Simulation summary

We ran DFT (r2SCAN) on the (20-23) surface of ScTaFe4 intermetallic in P-6m2, hexagonal and found that its E_surf is 2.58 J/m².
We ran DFT (r2SCAN) on the (112) surface of HfGa2Al intermetallic in I-4m2, tetragonal and found that its E_surf is 1.51 J/m².
When the (10-1) surface of strontium zinc hafnium oxide Sr26Zn12HfO40 in Cm, monoclinic is calculated with DFT (r2SCAN), the E_surf is 0.77 J/m².
We ran DFT (r2SCAN) on the (210) surface of gallium aluminum arsenide GaAl3As4 in P-43m, cubic and found that its E_surf is 1.01 J/m².
When the (100) surface of cobalt gallium nitride CoGa2N3 in P-4m2, tetragonal is calculated with DFT (r2SCAN), the E_surf is 1.83 J/m².
When the (11-26) surface of Ti6Ru6OsAl intermetallic in R-3m, rhombohedral is calculated with DFT (r2SCAN), the E_surf is 3.11 J/m².
When the (112) surface of magnesium aluminum oxide Mg25Al2O28 in C2/m, monoclinic is calculated with DFT (r2SCAN) (remark: may be polar), the E_surf is 1.17 J/m².
When the (110) surface of NbAs (niobium arsenide) in I41md, tetragonal is calculated with DFT (r2SCAN), the E_surf is 1.98 J/m².
We ran DFT (r2SCAN) on the (110) surface of barium strontium indium oxide Ba2SrIn2O6 in C2/c, monoclinic and found that its E_surf is 0.84 J/m².
We ran RPBE on eta′-Sn5Cu6 (21-1) and found that its E_surf is 0.63 J/m².
We ran r2SCAN+rVV10 on the (112) surface of Cu3Au2 intermetallic in I4/mmm, tetragonal and found that its E_surf is 1.66 J/m². As measured, Cu0.6Au0.4 (alloy) has a mean surface energy of 0.93 J/m² (1123 K).
When Be2GeSiN4 (100) in Pc, monoclinic is calculated with DFT (r2SCAN), the E_surf is 2.32 J/m².
We ran DFT (r2SCAN) on VGaSiO5 (010) in Pnma, orthorhombic and found that its E_surf is 0.86 J/m².
When Tl4SiCS6 (01-1) in P-1, triclinic is calculated with r2SCAN+rVV10 (remark: perhaps lowered by a distortion), the E_surf is 0.27 J/m².
We ran DFT (r2SCAN) on the (211) surface of calcium zinc oxide Ca3ZnO in Pm-3m, cubic and found that its E_surf is 0.80 J/m².
We ran DFT (r2SCAN) on the (100) surface of Ti2Pt2AlSb in P-4m2 and found that its E_surf is 1.84 J/m².
We ran r2SCAN+rVV10 on the (001) surface of Sr2BeSb2 in Pmmn and found that its E_surf is 0.60 J/m².
We ran r2SCAN+rVV10 on the (131) surface of K2PdHg2 intermetallic in Cmce, orthorhombic and found that its E_surf is 0.45 J/m².
We ran DFT (PBEsol) on the (0001) surface of UCoGeH2 in P63/mmc and found that its E_surf is 1.99 J/m².
We ran r2SCAN+rVV10 on the (0001) surface of barium vanadium oxide Ba10V6O25 in P-6, hexagonal (remark: may be polar) and found that its E_surf is 1.00 J/m².
We ran DFT (r2SCAN) on the (10-11) surface of Ge24N31H in R3m and found that its E_surf is 1.33 J/m².
When the (11-26) surface of ScZr2C2O2 in R-3m is calculated with DFT (r2SCAN), the E_surf is 0.45 J/m².
When Rh5Os2Ta4Hf2Sb5Te2 (001) in C2, monoclinic is calculated with DFT (r2SCAN), the E_surf is 1.36 J/m².
We ran DFT (r2SCAN) on the (10-1) surface of TiNb2Co2NiSi3 in P21/c (no spin) and found that its E_surf is 2.81 J/m².